DFT results

With r2SCAN, we obtain for cubic Fr2TlRhF6 (Fm-3m, No. 225) a F 2p PDOS per atom integrated over occupied states of 5.6 and a centre of gravity of the occupied F 2p states with respect to the top of the valence band of -3.96 eV.
Calculations on Hf4PtGa3 (Pmm2) with r2SCAN yield a Hf 5d PDOS per atom integrated over occupied states of 3.0, an occupied Hf 5d band center relative to the Fermi level of -2.17 eV, a Pt 5d PDOS per atom integrated over occupied states of 8.7, an occupied Pt 5d band center relative to the Fermi level of -4.39 eV, a Ga 4s PDOS per atom integrated over occupied states of 1.0 and an occupied Ga 4s band center relative to the Fermi level of -7.02 eV.
Calculations on orthorhombic ScZrAg6 (Pmm2, No. 25) with r2SCAN yield a Sc 3d PDOS per atom integrated over occupied states of 1.9, an occupied Sc 3d band center relative to the Fermi level of -2.11 eV, a Zr 4d PDOS per atom integrated over occupied states of 3.2, an occupied Zr 4d band center relative to the Fermi level of -2.16 eV, an Ag 4d PDOS per atom integrated over occupied states of 9.8 and an occupied Ag 4d band center relative to the Fermi level of -5.21 eV.
Calculations on tetragonal NdCoAsO (P4/nmm, No. 129) with r2SCAN yield a Nd 5d PDOS per atom integrated over occupied states of 1.5, an occupied Nd 5d band center relative to the Fermi level of -4.36 eV, a Co 3d PDOS per atom integrated over occupied states of 8.0, an occupied Co 3d band center relative to the Fermi level of -1.92 eV, an As 4s PDOS per atom integrated over occupied states of 1.6 and an occupied As 4s band center relative to the Fermi level of -11.82 eV.
Calculations on monoclinic TaAu5 (C2/m, No. 12) with r2SCAN yield a Ta 5d PDOS per atom integrated over occupied states of 4.1, an occupied Ta 5d band center relative to the Fermi level of -2.80 eV, an Au 5d PDOS per atom integrated over occupied states of 9.7 and an occupied Au 5d band center relative to the Fermi level of -4.70 eV.
With r2SCAN, we obtain for ScIr6Al5 (Immm) a Sc 3d PDOS per atom integrated over occupied states of 2.0, an occupied Sc 3d band center relative to the Fermi level of -4.02 eV, an Ir 5d PDOS per atom integrated over occupied states of 8.2, an occupied Ir 5d band center relative to the Fermi level of -4.01 eV, an Al 3p PDOS per atom integrated over occupied states of 2.2 and an occupied Al 3p band center relative to the Fermi level of -5.38 eV.
Calculations on rhombohedral C16H24CoKO10 (R3, No. 146) with r²SCAN+rVV10 yield a C 2p PDOS per atom integrated over occupied states of 2.6, a centre of gravity of the occupied C 2p states with respect to the top of the valence band of -5.74 eV, an O 2p PDOS per atom integrated over occupied states of 4.5 and a centre of gravity of the occupied O 2p states with respect to the top of the valence band of -4.90 eV.
With r2SCAN, we obtain for tetragonal Fe3Rh4 (I4/mmm, No. 139) a Fe 3d PDOS per atom integrated over occupied states of 6.5, an occupied Fe 3d band center relative to the Fermi level of -3.35 eV, a Rh 4d PDOS per atom integrated over occupied states of 8.3 and an occupied Rh 4d band center relative to the Fermi level of -2.81 eV.
With r2SCAN, we obtain for tetragonal LaVO4 (I4_1/a, No. 88) a La 5d PDOS per atom integrated over occupied states of 1.0, a centre of gravity of the occupied La 5d states with respect to the top of the valence band of -2.76 eV, a La 4f PDOS per atom integrated over occupied states of 0.2, a centre of gravity of the occupied La 4f states with respect to the top of the valence band of -1.82 eV, a V 3d PDOS per atom integrated over occupied states of 2.9 and a centre of gravity of the occupied V 3d states with respect to the top of the valence band of -3.08 eV.
With r²SCAN+rVV10, we obtain for hatchite (TlAgPbAs2S5) a Tl 6s PDOS per atom integrated over occupied states of 1.9, a centre of gravity of the occupied Tl 6s states with respect to the top of the valence band of -4.25 eV, a Tl 6p PDOS per atom integrated over occupied states of 1.0, an Ag 4d PDOS per atom integrated over occupied states of 9.8, a centre of gravity of the occupied Ag 4d states with respect to the top of the valence band of -3.03 eV and a Pb 6s PDOS per atom integrated over occupied states of 2.0.
Calculations on tetragonal ScVGe (P4/nmm, No. 129) with r2SCAN yield a Ge 4p PDOS per atom integrated over occupied states of 3.4 and an occupied Ge 4p band center relative to the Fermi level of -2.83 eV.
With r2SCAN, we obtain for tetragonal Pd5AlSe (P4/mmm, No. 123) a Pd 4d PDOS per atom integrated over occupied states of 9.3, an occupied Pd 4d band center relative to the Fermi level of -3.25 eV, an Al 3p PDOS per atom integrated over occupied states of 1.9, an occupied Al 3p band center relative to the Fermi level of -4.30 eV, a Se 4p PDOS per atom integrated over occupied states of 4.3 and an occupied Se 4p band center relative to the Fermi level of -5.43 eV.
Calculations on monoclinic NaAgS2O3·H2O (Pc, No. 7) with r2SCAN yield an O 2p PDOS per atom integrated over occupied states of 4.9 and a centre of gravity of the occupied O 2p states with respect to the top of the valence band of -4.96 eV.
Calculations on Sc2MgAg (P4/mmm) with r2SCAN yield a Sc 3d PDOS per atom integrated over occupied states of 2.0, an occupied Sc 3d band center relative to the Fermi level of -1.26 eV, an Ag 4d PDOS per atom integrated over occupied states of 9.7 and an occupied Ag 4d band center relative to the Fermi level of -5.13 eV.
Calculations on orthorhombic Ba7Ge3N2 (Cmmm, No. 65) with r2SCAN yield a Ba 5p PDOS per atom integrated over occupied states of 6.0, an occupied Ba 5p band center relative to the Fermi level of -13.56 eV, a Ge 4s PDOS per atom integrated over occupied states of 1.7, an occupied Ge 4s band center relative to the Fermi level of -7.24 eV, a Ge 4p PDOS per atom integrated over occupied states of 3.6 and an occupied Ge 4p band center relative to the Fermi level of -1.01 eV.
Calculations on monoclinic Y2Cu7In3 (P2/m, No. 10) with r2SCAN yield an In 5p PDOS per atom integrated over occupied states of 2.7 and an occupied In 5p band center relative to the Fermi level of -3.06 eV.
With r2SCAN, we obtain for monoclinic Ni7Ir3 (C2/m, No. 12) a Ni 3d PDOS per atom integrated over occupied states of 8.7, an occupied Ni 3d band center relative to the Fermi level of -2.40 eV, an Ir 5d PDOS per atom integrated over occupied states of 8.1 and an occupied Ir 5d band center relative to the Fermi level of -3.52 eV.
Calculations on orthorhombic KTb2CuS4 (Cmcm, No. 63) with r2SCAN yield a K 3p PDOS per atom integrated over occupied states of 6.0, a centre of gravity of the occupied K 3p states with respect to the top of the valence band of -13.57 eV, a Tb 5d PDOS per atom integrated over occupied states of 1.9, a Cu 3d PDOS per atom integrated over occupied states of 9.7, a centre of gravity of the occupied Cu 3d states with respect to the top of the valence band of -1.83 eV and a S 3p PDOS per atom integrated over occupied states of 4.9.
With r²SCAN+U, we obtain for trigonal FeZrSbO6 (P312, No. 149) a Fe 3d PDOS per atom integrated over occupied states of 5.6, a centre of gravity of the occupied Fe 3d states with respect to the top of the valence band of -5.61 eV, a Zr 4d PDOS per atom integrated over occupied states of 1.6, a centre of gravity of the occupied Zr 4d states with respect to the top of the valence band of -3.38 eV, a Sb 5s PDOS per atom integrated over occupied states of 0.7 and a centre of gravity of the occupied Sb 5s states with respect to the top of the valence band of -8.00 eV.
With r2SCAN, we obtain for Ca2Ir (I4/mcm) an Ir 5d PDOS per atom integrated over occupied states of 8.8 and an occupied Ir 5d band center relative to the Fermi level of -1.71 eV.
With r2SCAN, we obtain for rhombohedral BaAg2Au (R3m, No. 160) a Ba 5p PDOS per atom integrated over occupied states of 6.0, an occupied Ba 5p band center relative to the Fermi level of -14.01 eV, an Ag 4d PDOS per atom integrated over occupied states of 9.9, an occupied Ag 4d band center relative to the Fermi level of -4.68 eV, an Au 5d PDOS per atom integrated over occupied states of 9.8 and an occupied Au 5d band center relative to the Fermi level of -4.27 eV.
With r²SCAN+rVV10, we obtain for CsAg2ZrCl8 (P-1) a Cs 5p PDOS per atom integrated over occupied states of 6.0, an occupied Cs 5p band center relative to the Fermi level of -6.64 eV, an Ag 4d PDOS per atom integrated over occupied states of 9.7, an occupied Ag 4d band center relative to the Fermi level of -2.43 eV, a Zr 4d PDOS per atom integrated over occupied states of 2.4 and a Cl 3p PDOS per atom integrated over occupied states of 5.5.
With r2SCAN, we obtain for CuPdRhS4 (Imma) a Cu 3d PDOS per atom integrated over occupied states of 9.6, a centre of gravity of the occupied Cu 3d states with respect to the top of the valence band of -2.29 eV, a Pd 4d PDOS per atom integrated over occupied states of 8.5, a centre of gravity of the occupied Pd 4d states with respect to the top of the valence band of -4.18 eV, a Rh 4d PDOS per atom integrated over occupied states of 7.8 and a centre of gravity of the occupied Rh 4d states with respect to the top of the valence band of -2.76 eV.
Calculations on rhombohedral FeCrO3 (R-3, No. 148) with r²SCAN+U yield a Fe 3d PDOS per atom integrated over occupied states of 5.7, a centre of gravity of the occupied Fe 3d states with respect to the top of the valence band of -6.13 eV, a Cr 3d PDOS per atom integrated over occupied states of 4.1, a centre of gravity of the occupied Cr 3d states with respect to the top of the valence band of -2.28 eV, an O 2p PDOS per atom integrated over occupied states of 5.1 and a centre of gravity of the occupied O 2p states with respect to the top of the valence band of -3.62 eV.